Computed values

compound & symmetry & method & result \\
\hline
orthorhombic Au3Zn4 & Immm, No. 71 & r2SCAN & 11 component of the elastic stiffness tensor in Voigt notation 120 GPa; 12 component of the elastic stiffness tensor in Voigt notation 117 GPa; 13 component of the elastic stiffness tensor in Voigt notation 119 GPa; 22 component of the elastic stiffness tensor in Voigt notation 127 GPa; 23 component of the elastic stiffness tensor in Voigt notation 122 GPa; 33 component of the elastic stiffness tensor in Voigt notation 182 GPa \\
tetragonal Ba2CuUO6 & I4/mmm, No. 139 & r2SCAN shifted to the HSE06 gap & refractive index n (λ → ∞) 2.13; optical dielectric constant 4.53; index of refraction at 589 nm 2.20; optical birefringence (λ → ∞) 0.089; optical birefringence at 589 nm 0.120; Abbe number Vd 21 \\
rhombohedral Na3Tl3NiBr8 & R-3m, No. 166 & r2SCAN+U+rVV10 & Tl 6s PDOS per atom integrated over occupied states 1.9; band center ε_6s − E_VBM of occupied Tl states -3.73 eV; Tl 6p PDOS per atom integrated over occupied states 0.8; Ni 3d PDOS per atom integrated over occupied states 8.3; band center ε_3d − E_VBM of occupied Ni states -3.92 eV; Br 4p PDOS per atom integrated over occupied states 5.5 \\
CoSc7Cl12 & R-3 & r2SCAN + spin-orbit coupling & energy separation of the spin-split valence bands 0.00 meV; valence-band spin-splitting constant 0.00 eV Å; CB spin splitting 0.00 meV; linear spin-splitting coefficient of the conduction band 0.00 eV Å \\